According to r²SCAN, O on N's site with added H near the interface of Si3N4 on the polar faces of GaN (1.4 Å into the GaN from interface 1, the Ga face, (0001), of GaN against Si3N4) (remark: one site in one model; its depth differs with its charge; not checked against measurements) has an Eb (>0 bound) vs. interstitial H at 4.9 Å in GaN, EF = E_VBM(GaN) of 0.76 eV and a binding energy of H (positive for bound) referenced to the H interstitial 4.9 Å deep in GaN, EF at midgap of GaN of 0.76 eV.